Calculated properties

Crystal, Symmetry, Theory, Total energy of the lowest non-AM ordering minus that of the lowest AM ordering [meV per magnetic atom]
Ti4V3Cr5, Amm2, r2SCAN, 1.1
NbCoB2, Pnma, r2SCAN, 1.0
LaCo2AsN, Cmcm, r2SCAN, 10